LiCuGa2Se3S (space group Cm) by PET-OMat-S (machine-learned potential) -> K_0 51 GPa
AlZrZn2 (space group #123) by PBEsol -> lowest optical phonon frequency at Γ (imaginary shown as negative) 131.0 cm^-1
CsLi2F3 (space group #71) by G0W0+BSE -> E_b^exc of the direct-exciton ground state 1.929 eV, lowest bright exciton energy 9.510 eV, n at 589 nm including e–h interaction 1.534
cubic perovskite SrFeO3 (space group Pm-3m) by r²SCAN+rVV10 -> D(E) averaged from about 0.4 eV below to about 0.4 eV above E_F 0.165 states/eV per atom, spin polarisation in the vicinity of the Fermi level 7.36 %, largest atomic spin magnetic moment 3.273 μB; vs experiment: ordered moment = 2.7 μB (perovskite, for Fe, 77 K, helical spin structure)
TaZnGaSi (space group #119) by HISS (remark: without LO-TO splitting) -> top zone-centre optical mode 335 cm^-1
FePt2Zn (space group #123) by HSE06 -> computed band gap 0.00 eV
KLiNb2O6 (space group #146) by PBEsol (remark: doubtful: the cell and its end members may not have kept one structure) -> ΔE_mix vs. R3c LiNbO3 and R3c KNbO3 50.85 meV per atom
Sr2PdH4 (space group #139), in the unit cell of Ca2PdH4 by PBEsol (remark: without LO-TO splitting) -> top zone-centre optical mode 1775 cm^-1
Al3GaP2As2 (space group #38), uniaxial [100] strain of +1.6%, laterally clamped by PBEsol -> lowest optical phonon frequency at Γ (imaginary shown as negative) 74.23 cm^-1
Ca4MgTe5 (space group #71), (001) biaxial strain, ε = -1% by LDA -> computed direct gap E_g,dir 1.690 eV
TaRuO4 (space group Cmmm) by r²SCAN -> magnetization M 0.17 μ_B/atom
V6MoRh (space group Cmmm) by SevenNet-l3i5 (machine-learned potential) -> formation energy -0.13 eV atom⁻¹
Cd9Li (space group #123) by r²SCAN+SOC -> D(E) averaged from about 0.2 eV below to about 0.2 eV above E_F 0.322 states/eV per atom
CaY2Pt3 (space group #123), in the unit cell of CaSc2Pt3 by HSE06 -> D(E) averaged from about 0.2 eV below to about 0.2 eV above E_F 0.381 states/eV per atom
VNi2Ga (space group #123) by PBEsol (remark: without LO-TO splitting) -> top zone-centre optical mode 283 cm^-1
Ca2PdZn2 (space group Immm) by vdW-DF-cx -> atomic volume 21.1 Å³ per atom